Calculations on monoclinic Li$_2$Ga$_2$S$_2$TeSe (space group No. 5) with LDA (remark: doubtful: it includes the strain energy of another functional's geometry) yield a mixing energy relative to LiGaSTe and LiGaSSe in the I212121 structure of 2.636 meV atom⁻¹.